DFT results

| crystal | space group | functional | longest distance from Se to its first shell of neighbours [Å] |
|---|---|---|---|
| β-SnSe | Cmcm, No. 63 | rev-vdW-DF2 | 3.025 |